We ran DFT (r2SCAN) on V2Zr2C3 in No. 160 and found that its density is 6.189 g/cm3, its average nearest-neighbor distance ⟨d_NN⟩ is 2.135 angstrom, its a-axis length is 3.150 angstrom, its c-axis length is 30.00 angstrom and its average distance from the Zr site to its first coordination shell is 2.308 angstrom.